Calculated properties

OH-terminated amorphous HfO2 (6.7 OH nm⁻²), reaction MoO2Cl2 → MoO2Cl* + Cl* at a full inhibitor layer of butylphosphonic acid (bound by BuPO3H2 + OH* → PC4H10O3* + H2O; 3.3 per nm²), less one molecule per cell,, 1.19 nm² cell, gas at 10 Pa
functional: transition-state theory on HSE06-D3(BJ)//r2SCAN+rVV10
remark: not checked against measurements; one patch of a glass that a learned potential made; the product can fall back, so it assumes a further step that takes 1 s; with estimated vibrations
log10 of the net turnover frequency in s⁻¹ at 250 °C, neglecting competing reactions: -1.6
log10 of the net turnover frequency in s⁻¹ at 400 °C, neglecting competing reactions: -4.3
log10 of the net turnover frequency in s⁻¹ at 550 °C, neglecting competing reactions: -6.0